With DFT (PBEsol), we obtain for a 2D slab of Pt3TeS2Se3 (+1% equibiaxial in-plane strain) a strain-induced change in total energy of 2.263 meV/atom and an average in-plane stress (tensile positive) of 0.948 N/m.